Calculated properties

BaNiS2 (P4/nmm, No. 129), +2% uniaxial deformation along [001] | PET-MAD-S 1.6 (machine-learned potential) | E_strain: 2.286 meV/atom | tension-positive uniaxial stress: 1.636 GPa
FeSi-type ruthenium monosilicide (P2_13, No. 198) | DFT-PBE | unit-cell edge length a: 4.735 angstrom | crystallographic density D_x: 8.081 g/cm3 | mean nearest-neighbour distance: 2.393 angstrom | minimum distance from Ru to any other atom: 2.393 angstrom [experiment: a = 4.7 Å (cubic, T^4), density = 8.25 g/cm³ (FeSi type)]